Ti6Ru7Al16 (space group Fm-3m), point defect Va_Al^{0} (13-fold site), supercell size: 29 atoms, reference: pure elements; PET-OMat-S (machine-learned potential); formation enthalpy: 2.55 eV
IrRhCoAl3 (space group P4mm); HSE06; calculated VBM–CBM gap: 0.00 eV